First-principles data

According to DFT-r2SCAN, the (010) surface of HfZr3S6 [C2/m] (21.3 Å film) has a work function Φ of 3.98 eV.